{"formula": "In₃As₂Sb", "sg": "P-3m1", "case": "neutral indium vacancy (next to 6 As), 24 atoms per supercell, pure elements as reference", "xc": "PET-MAD-S 1.6 (machine-learned potential)", "remark": "doubtful", "ΔE_f [eV]": 1.61}